First-principles data

DFT (r2SCAN) predicts that Ti4NbIr (C2/m) has a mean Bader charge (Ti) of 0.87 e, a mean Bader charge (Nb) of -0.70 e and a mean Bader charge (Ir) of -2.79 e.

DFT (r2SCAN) gives La3In2 (P4/mbm) a states at the Fermi level of 1.03 per eV per atom.

r2SCAN+U shifted to the HSE06 gap predicts that CrGaO₆W (P4₂nm, no. 102) has a refractive index at long wavelengths of 2.29, an electronic permittivity of 5.25, a refractive index at 589 nm of 2.39, a birefringence at long wavelengths of 0.112, a birefringence at 589 nm of 0.114 and a Abbe number of 17.

r2SCAN+U+rVV10 predicts that Cl₄FRb₂V (P4/mmm, no. 123) has an electron density of states mass of 20 m_e, an effective density of conduction states at 300 K of 2.3e+21 per cm³, a distance to the next conduction band of its spin of 1.26 eV, a hole mass of 18 m_e, a hole density of states mass of 12 m_e and an effective density of valence states at 300 K of 1.1e+21 per cm³.